Calculated properties

the gas-phase dissociative electron attachment e⁻ + SeH(vinyl) → SeH + C2H3⁻ / PBE0-D3(BJ)//ωB97X-D3(BJ) (remark: not checked against measurements) / minimum energy thermochemically required for the reaction at 0 K 2.58 eV
Pd₃TlH (#221), at the r2SCAN equilibrium geometry / HSE06 / mean Fermi velocity v_F 8.66 ×10⁵ m/s
the reaction SiH2I2* → SiH2I* + I* on Si-terminated PtSi(011) (axes b < a < c) precovered with 3.8 CH2CHCH2 per nm², 1.58 nm² cell / harmonic transition-state theory on rev-vdW-DF2 (remark: this method missed its lab check on clean surfaces' barriers; the barrier may be too high, as the path starts above the reactants' lowest state) / log10 k_f(200 °C) in s⁻¹ 2.7 / log10 k_f(300 °C) in s⁻¹ 4.4 / log10 k_f(400 °C) in s⁻¹ 5.6 / log10 k_b (s⁻¹ per site, unit coverages) at 300 °C -2.0 / log10 of the probability of reaction per impinging gas molecule at 300 °C, provided the layer does not block it -8.2
In-Ga-Zn oxide (amorphous, 3:1:1 metal atomic ratio), 12 O atoms (those within 4 Å of the defect) at interstitial H (charge -1; as H on metal; nearest metals In at 2.0 Å, In at 2.0 Å, In at 2.8 Å, In at 2.9 Å and In at 3.0 Å) / r²SCAN (remark: not checked against measurements; a learned potential made the glass; usually not the lowest form at this charge; includes a lasting rearrangement of the glass; without the cell's charged background, about 0.2 eV higher per unit of positive charge) / average defect-induced change in the initial-state O 1s binding energy of the same atoms -0.10 eV
a-InGaZnO₄ (low density, 5.53 g/cc), In atom (bonded to 5 O; 3.28 Å from the defect) at interstitial H (charge -1; as a hydroxyl; nearest metals In at 2.6 Å, Ga at 2.6 Å, Ga at 3.1 Å, In at 3.3 Å and Ga at 3.4 Å) / LAK on r²SCAN geometries (remark: such values missed their lab check, which had only other elements; a learned potential made the glass; metals trap two of the electrons, and in HSE06 such forms are almost never as stable as charge +1) / ¹¹⁵In quadrupolar coupling constant C_Q 322 MHz
attack by two HF(aq) on the SiN_x model cluster Si(NH₂)₂(OH)-NHSiH₃ with rupture of the Si–N bond, associative reaction path, 1 M etchant as a preformed complex, 3 added explicit waters / r²SCAN-D4/SMD//B3LYP-D4 (remark: this method missed its lab check; in ωB97M-V/SMD it lies below a neighboring minimum, so is no barrier from that side) / ΔG_TS4 relative to the sum of the isolated reactants (H transfer, T = 25 °C) -80.8 kJ mol⁻¹
P on Se's site in free-standing monolayer GeSe (puckered) / rev-vdW-DF2 (remark: a carrier spreads over the cell; such values missed their lab check) / (-1/0) acceptor level above the valence band 0.37 eV / (-1/0) acceptor level below the conduction band 0.82 eV / vacuum-referenced (0/-1) charge transition level -4.34 eV
In-Ga-Zn oxide (amorphous, 10:1:1 metal atomic ratio), In atom (bonded to 6 O; to 5 O without the defect; 3.09 Å from the defect) at interstitial H (charge -1; as a hydroxyl; nearest metals Ga at 2.4 Å, In at 2.4 Å, Zn at 2.6 Å, In at 2.8 Å and In at 3.1 Å) / r²SCAN (remark: such values missed their lab check, which had only other elements; a learned potential made the glass; metals trap two of the electrons, and in HSE06 such forms are almost never as stable as charge +1; includes a lasting rearrangement of the glass) / ¹¹⁵In quadrupolar coupling constant C_Q -174 MHz / quadrupolar asymmetry 0.58
AlMe3 adsorbed on zinc-blende ZnS(110), with one H2S for each top Zn, a third of them split into SH and H, molecularly adsorbed at 0.82 per nm² / ωB97M-V//r²SCAN+rVV10 (remark: not checked against measurements; counts from the monomer, though the vapour can be largely dimers) / E_ads (negative for stable adsorption) -1.01 eV
amorphous SiO₂ surface with an OH density of 4.1 nm⁻², reaction O-H* + Ru(EtCp)2 → O-Ru(EtCp)* + EtCpH (Ru(EtCp)2 = bis(ethylcyclopentadienyl)ruthenium) at a full inhibitor layer of methanesulfonic acid (bound by MeSO3H + OH* → CH3SO3* + H2O; 3.4 per nm²), less one molecule per cell,, in-plane cell area 1.45 nm² / optB88-vdW//r²SCAN+rVV10 (remark: not checked against measurements; from a constrained structure, not a true saddle; one patch of a glass that a learned potential made; the slab has a lower form) / energy of the transition state with respect to the separated reactants 1.65 eV / E_a from the adsorbed state 2.80 eV
perovskite SrTiO3 with 1 La for Sr and 1 Al for Ti in 4 formula units, lowest arrangement found, (001) film clamped to the lattice of LaNiO3, space group P2 / PBEsol (remark: not checked against measurements; for one orientation of the dopants) / energy of the strained cell relative to the stress-free cell 19.7 meV per formula unit / mean of the two in-plane principal stresses (tension taken as positive) -4.4 GPa / applied biaxial strain (positive for tension) -1.66 %
hydroxylated monoclinic HfO₂(1̄11) with 2.3 terminal and 2.3 bridging OH per nm², after adsorption of 6.1 HF per nm², 1.31 nm² slab cell / r²SCAN+rVV10 (remark: a rebuilt layer, which a real surface needn't reach) / energy of the slab's highest occupied electronic state, with the vacuum level at zero -7.19 eV / CBM of the slab vs. vacuum -2.32 eV
wurtzite-phase Al₀.₆₇Sc₀.₃₃N(0001) layer between two tungsten (110) contacts held at the same potential, 6 cation planes thick, ordered alloy with zigzag chains of the rarer cation, bcc W strained to fit the film, abrupt single-domain model, at the interface that the polarization points away from / r²SCAN+rVV10 (remark: not checked against measurements) / N_contacts/A for N(film)–W(electrode) 18.1 per nm² / minimum N(film)–W(electrode) interatomic distance d_min 2.05 Å / mean interfacial bond length between film N and electrode W 2.31 Å / N_contacts/A for Al(film)–W(electrode) 18.1 per nm² / minimum Al(film)–W(electrode) interatomic distance d_min 2.68 Å / mean interfacial bond length between film Al and electrode W 3.05 Å
surface reaction TiBr₂* + H* ⟶ TiBr* + HBr* on the N/Ti-terminated TiN(100) slab / harmonic transition-state theory on rev-vdW-DF2 (remark: this method missed its lab check on barriers; freeing the products takes more than this barrier; probably too high; only an estimate, as no saddle converged; a reactant or product has no intact minimum) / log10 of the forward rate constant in s⁻¹ at 200 °C, per site at unit coverages -12.9 / log10 of the forward rate constant in s⁻¹ at 300 °C, per site at unit coverages -8.1 / log10 of the forward rate constant in s⁻¹ at 400 °C, per site at unit coverages -4.8
gas-phase oxidative addition Rh(MeCp) + SiH2Cl2 → Rh(SiH2Cl)(MeCp)Cl / PW6B95-D3(BJ)//ωB97X-D3(BJ) (remark: the same calculation in ωB97M-V missed its lab check on transition metals' reaction enthalpies) / molar reaction enthalpy Δ_rH at T = 298 K -173.8 kJ mol⁻¹
In-Ga-Zn oxide (amorphous, 2:1:2 metal atomic ratio), O atom (bonded to 2 In and 2 Ga; 3.69 Å from the defect) at an O vacancy (charge 0; the missing O was bonded to 1 In, 1 Ga and 1 Zn; nearest metals Zn at 1.7 Å, In at 1.8 Å, Ga at 2.4 Å, Zn at 2.9 Å and In at 3.2 Å) / r²SCAN (remark: not checked against measurements; a learned potential made the glass; with the core hole its sign may differ) / initial-state O 1s core-level shift (CLS) from the mean O binding energy in the defect-free film -0.06 eV / ΔE_B(O 1s, initial state) with respect to the same site in the defect-free cell 0.19 eV